Formula; Symmetry; Theory; States at the Fermi level [per eV per atom]
Pd2Pt9In; P4/mmm; r2SCAN; 1.36